{"compound": "ScAuIn", "space_group": "P-62m", "system": "(10-10) surface, 17.6 Å film", "method": "PBEsol", "work function φ [eV]": 4.47}